compound, case, functional, remark, result
"MoSSe/MoSSe bilayer whose lower layer has its Se side up and upper layer its Se side down (S-Mo-Se then Se-Mo-S from the bottom), sliding from AbA BcB to AbA CaC", "under a vertical pressure of 8 GPa, sites lettered from the bottom, anions in capitals", optB86b-vdW, not checked against measurements, lattice constant (fixed at the lone layer's) 3.225 Å; change in the electrostatic potential step (vacuum above minus below) 209.7 mV; switchable 2D polarization (half the magnitude of the change in the vertical dipole per area) 0.928 pC/m; 2D elastic constant C11 of one layer 127.1 N/m; 2D elastic constant C12 of one layer 28.4 N/m
sapphire (alumina), "La-Zn pair (La_Al–Zn_Al), charge 0, spin 1/2, about C1 symmetry, nucleus: Zn with 4 O at 1.88 to 2.06 Å, part of the defect, 2.43 Å from the atom with the most spin", HSE06, -, quadrupole coupling eQVzz/h of ⁶⁷Zn 26.0 MHz; field-gradient asymmetry η 0.42; net spin on the atom (in its Voronoi cell) 0.001 electrons; net s spin on the atom (in its PAW sphere) -0.003 electrons; net p spin on the atom (in its PAW sphere) -0.005 electrons; net d spin on the atom (in its PAW sphere) 0.008 electrons
silicon, "interstitial Be atom (Beᵢ), charge +1, spin 1/2, about D3d symmetry, nucleus: Si with 1 Be at 2.30 Å and 4 Si at 2.35 to 2.43 Å, 2.3 Å from the atom with the most spin, mean of 6 alike", HSE06, -, net spin on the atom (in its Voronoi cell) 0.024 electrons; net s spin on the atom (in its PAW sphere) -0.001 electrons; net d spin on the atom (in its PAW sphere) 0.005 electrons
defect complex of an oxygen vacancy and an added hydrogen atom near the a-HfO₂/a-Al₂O₃ heterointerface, 0.9 Å into the amorphous Al2O3 from interface 1, HSE06, one site in one model; includes a wider rearrangement of the stack; not checked against measurements, binding energy (positive if bound) relative to a free H atom (Fermi level at the CBM of amorphous HfO2) 3.82 eV